Calculated properties

We ran MACE-MPA-0 (machine-learned potential) on Ga2ScY5O2 [Amm2, no. 38] and found that its G_VRH is 44.41 GPa, its Young's modulus (Voigt–Reuss–Hill average) is 111.1 GPa, its maximum zone-centre phonon frequency ω_max of the modelled cell is 277.1 1/cm, its mixing enthalpy with respect to Cmcm Y3GaO and Cmcm Sc3GaO is 1.843 meV per atom, its Poisson's ratio from the Hill-averaged bulk and shear moduli is 0.251 and its polycrystalline longitudinal elastic wave velocity v_l is 4.991 km/s.
When Sn6SiO8 [F-43m, no. 216] is calculated with MACE-MPA-0 (machine-learned potential), the G_VRH is 11.03 GPa, the Young's modulus (Voigt–Reuss–Hill average) is 28.86 GPa, the single-crystal elastic constant C11 is 32.33 GPa, the single-crystal elastic constant C12 is 21.58 GPa, the single-crystal elastic constant C44 is 17.76 GPa and the Poisson's ratio from the Hill-averaged bulk and shear moduli is 0.309.
We ran PET-OMAD-S (machine-learned potential) on AgCa2N [Cmcm, no. 63] and found that its G_VRH is 31.10 GPa, its Young's modulus (Voigt–Reuss–Hill average) is 77.52 GPa, its Poisson's ratio from the Hill-averaged bulk and shear moduli is 0.246, its polycrystalline longitudinal elastic wave velocity v_l is 4.652 km/s, its polycrystalline transverse sound velocity is 2.699 km/s and its Debye temperature derived from elastic moduli is 330.4 K.
We ran SevenNet-0 (machine-learned potential) on Cu4AgLi3Ba4As8 [I-42m, no. 121] and found that its G_VRH is 22.43 GPa, its Young's modulus (Voigt–Reuss–Hill average) is 59.88 GPa, its maximum zone-centre phonon frequency ω_max of the modelled cell is 312.6 1/cm, its mixing enthalpy with respect to P4/nmm BaAgCuAs2 and P4/nmm BaLiCuAs2 is -1.623 meV per atom, its Poisson's ratio from the Hill-averaged bulk and shear moduli is 0.335 and its polycrystalline longitudinal elastic wave velocity v_l is 3.899 km/s.
When NiBaGe [Cmce, no. 64] is calculated with MACE-MPA-0 (machine-learned potential), the G_VRH is 21.26 GPa, the Young's modulus (Voigt–Reuss–Hill average) is 56.17 GPa, the Poisson's ratio from the Hill-averaged bulk and shear moduli is 0.321, the polycrystalline longitudinal elastic wave velocity v_l is 3.735 km/s, the polycrystalline transverse sound velocity is 1.917 km/s and the Debye temperature derived from elastic moduli is 216.6 K.
We ran GFN1-xTB (tight binding) on 2H-indium arsenide and found that its G_VRH is 13.61 GPa, its Young's modulus (Voigt–Reuss–Hill average) is 37.62 GPa, its single-crystal elastic constant C11 is 71.43 GPa, its single-crystal elastic constant C12 is 46.82 GPa, its single-crystal elastic constant C13 is 38.01 GPa and its single-crystal elastic constant C33 is 91.03 GPa. Experimentally, InAs (F-43m) has a Young's modulus of 76 GPa (polycrystal). Experimentally, InAs (zincblende, F-43m) has a shear modulus of 31.4 GPa (isotropic polycrystal average).
When Al3AgCu3 [P1, no. 1] is calculated with PET-MAD-S 1.6 (machine-learned potential), the G_VRH is 28.04 GPa, the Young's modulus (Voigt–Reuss–Hill average) is 77.33 GPa, the maximum zone-centre phonon frequency ω_max of the modelled cell is 343.5 1/cm, the mixing enthalpy with respect to R3 Ag4Al3 and R3 Cu4Al3 is 26.10 meV per atom, the Poisson's ratio from the Hill-averaged bulk and shear moduli is 0.379 and the polycrystalline longitudinal elastic wave velocity v_l is 4.703 km/s.
When MoPb3O8 [Immm] is calculated with SevenNet-l3i5 (machine-learned potential), the G_VRH is 34.03 GPa, the Young's modulus (Voigt–Reuss–Hill average) is 90.42 GPa, the maximum zone-centre phonon frequency ω_max of the modelled cell is 623.5 1/cm, the Poisson's ratio from the Hill-averaged bulk and shear moduli is 0.329, the polycrystalline longitudinal elastic wave velocity v_l is 4.095 km/s and the polycrystalline transverse sound velocity is 2.070 km/s.
When Sc3Zr5Si [Fmm2, no. 42] is calculated with MACE-MPA-0 (machine-learned potential), the G_VRH is 36.09 GPa, the Young's modulus (Voigt–Reuss–Hill average) is 94.25 GPa, the maximum zone-centre phonon frequency ω_max of the modelled cell is 227.1 1/cm, the mixing enthalpy with respect to I4/mmm Sc8Si and I4/mmm Zr8Si is -5.390 meV per atom, the Poisson's ratio from the Hill-averaged bulk and shear moduli is 0.306 and the polycrystalline longitudinal elastic wave velocity v_l is 4.931 km/s.
We ran MACE-MPA-0 (machine-learned potential) on SnCoTi [P6_3/mmc, no. 194] and found that its G_VRH is 33.57 GPa, its Young's modulus (Voigt–Reuss–Hill average) is 93.70 GPa, its single-crystal elastic constant C11 is 224.5 GPa, its single-crystal elastic constant C12 is 190.1 GPa, its single-crystal elastic constant C13 is 86.99 GPa and its single-crystal elastic constant C33 is 202.3 GPa.
When Ba4GeBr4 [C2/m, no. 12] is calculated with DFT (PBEsol), the G_VRH is 7.11 GPa, the Young's modulus (Voigt–Reuss–Hill average) is 18.58 GPa, the Poisson's ratio from the Hill-averaged bulk and shear moduli is 0.307, the polycrystalline longitudinal elastic wave velocity v_l is 2.486 km/s and the polycrystalline transverse sound velocity is 1.312 km/s.
We ran MACE-MPA-0 (machine-learned potential) on BaMnN3 [Cmcm] (remark: doubtful: the cell is unstable against strain in DFT) and found that its G_VRH is 29.38 GPa, its Young's modulus (Voigt–Reuss–Hill average) is 77.73 GPa, its Poisson's ratio from the Hill-averaged bulk and shear moduli is 0.323, its polycrystalline longitudinal elastic wave velocity v_l is 4.719 km/s, its polycrystalline transverse sound velocity is 2.414 km/s and its Debye temperature derived from elastic moduli is 323.4 K.
When Sn4Ni2Pd [C2/m, no. 12] is calculated with PET-OMat-S (machine-learned potential), the G_VRH is 38.41 GPa, the Young's modulus (Voigt–Reuss–Hill average) is 101.3 GPa, the Poisson's ratio from the Hill-averaged bulk and shear moduli is 0.319, the polycrystalline longitudinal elastic wave velocity v_l is 4.100 km/s, the polycrystalline transverse sound velocity is 2.113 km/s and the Debye temperature derived from elastic moduli is 262.8 K.
We ran PET-OMat-S (machine-learned potential) on CoSiGe [F-43m] and found that its G_VRH is 54.01 GPa, its Young's modulus (Voigt–Reuss–Hill average) is 144.4 GPa, its mixing enthalpy with respect to Fm-3m CoSi2 and Fm-3m CoGe2 is 35.64 meV per atom, its Poisson's ratio from the Hill-averaged bulk and shear moduli is 0.336, its polycrystalline longitudinal elastic wave velocity v_l is 5.885 km/s and its polycrystalline transverse sound velocity is 2.922 km/s.
We ran DFT (PBEsol) on Bi2Na5Cs [P3m1, no. 156] and found that its G_VRH is 7.10 GPa, its Young's modulus (Voigt–Reuss–Hill average) is 17.94 GPa, its single-crystal elastic constant C11 is 31.64 GPa, its single-crystal elastic constant C12 is 11.91 GPa, its single-crystal elastic constant C13 is 4.92 GPa and its single-crystal elastic constant C33 is 15.95 GPa.
We ran r2SCAN meta-GGA on BiMg4K2Rb2Sb3 [I4mm, no. 107] and found that its G_VRH is 14.45 GPa, its Young's modulus (Voigt–Reuss–Hill average) is 35.77 GPa, its mixing enthalpy with respect to P4mm RbKMg2Bi2 and P4mm RbKMg2Sb2 is 0.680 meV per atom, its Poisson's ratio from the Hill-averaged bulk and shear moduli is 0.238, its polycrystalline longitudinal elastic wave velocity v_l is 3.327 km/s and its polycrystalline transverse sound velocity is 1.952 km/s.